Calculated properties

Task: estimate the harmonic transition-state theory on RPBE//rev-vdW-DF2 result for CO$_{2}$* dissociation to CO* + O* at the (111) surface of molybdenum.
Answer: log10 of the forward rate constant in s⁻¹ (200 °C) 3.7, log10 of the forward rate constant in s⁻¹ (300 °C) 5.4, log10 of the forward rate constant in s⁻¹ (400 °C) 6.5, log10 of the backward rate constant in s⁻¹ (300 °C, per site at unit coverages) 2.5 and log10 of the reaction probability per collision from the gas (300 °C) -0.2

Q: What does harmonic transition-state theory on optB88-vdW//rev-vdW-DF2 give for the reaction acac* → CH3C(CH)O* + CH3CO* on Ru(10-15) (acac: acetylacetonate) (remark: the same calculation in rev-vdW-DF2 missed its lab check on barriers)?
A: The log10 of the forward rate constant in s⁻¹ (200 °C) is 6.2, the log10 of the forward rate constant in s⁻¹ (300 °C) is 7.4, the log10 of the forward rate constant in s⁻¹ (400 °C) is 8.3 and the log10 of the backward rate constant in s⁻¹ (300 °C, per site at unit coverages) is 8.0.

Q: What does harmonic transition-state theory on r²SCAN+rVV10//rev-vdW-DF2 give for CH$_{3}$O* dissociation to CH$_{3}$* + O* at the (211) surface of rhodium (remark: the same calculation in rev-vdW-DF2 missed its lab check on barriers; the slab's lower magnetic state isn't used)?
A: The log10 of the forward rate constant in s⁻¹ (200 °C) is -2.8, the log10 of the forward rate constant in s⁻¹ (300 °C) is 0.0, the log10 of the forward rate constant in s⁻¹ (400 °C) is 2.0 and the log10 of the backward rate constant in s⁻¹ (300 °C, per site at unit coverages) is -3.8.